DFT results

[DFT-PBE] CsK2 (P63/mmc): magnetization M = 0.00 μB/atom
[DFT-PBE] triclinic CuB6S3 (P-1), nonmagnetic calculation: formation energy = -0.20 eV/atom
[DFT (r2SCAN)] Ho2Ni3Ge (R-3m) (remark: 4f moments left out): magnetization M = 0.00 μB/atom
[r²SCAN+rVV10] Cs2Al5F17 (Cmmm): B_0 = 83 GPa
[DFT-PBE] hexagonal CsSc(SeO3)2 (P63mc): formation energy = -1.74 eV/atom
[DFT (r2SCAN)] tetragonal Ni5Rh4Pt (I41/a): volume per atom = 12.6 A^3/atom
[DFT (r2SCAN)] monoclinic Cu3HgF8 (C2/m): crystallographic density D_x = 5.95 g/cm3, ΔE vs. competing phases = 49 meV atom⁻¹, cohesive energy = 3.33 eV/atom
[DFT (r2SCAN)] tetragonal NaV2F6 (P42/mnm): volume per atom = 12.2 A^3/atom
[r²SCAN+D4] triclinic As5N2S8Cl5 (P1): crystallographic density D_x = 2.72 g/cm3
[DD-r²SCANH] cubic potassium metaaluminate (Fd-3m): computed bandgap = 6.96 eV
[DFT (r2SCAN)] La2SnO2S3 (Cmc21): computed bandgap = 2.15 eV
[DFT (r2SCAN)] monoclinic LiNi2AlO6 (C2/m): magnetization M = 0.00 μB/atom
[DFT (r2SCAN)] orthorhombic SrCu5Sb3 (Cmcm): computed bandgap = 0.00 eV
[DFT (r2SCAN)] tetragonal NbCo3Pt4 (P4/mmm): volume per atom = 14.0 A^3/atom
[r²SCAN+U] Bi2CoMnO6 (R3): crystallographic density D_x = 8.66 g/cm3, ΔE vs. competing phases = 20 meV atom⁻¹
[DFT (r2SCAN)] orthorhombic Li7Pt2As3 (Imm2): rigidity modulus = 28 GPa, tensile modulus = 73 GPa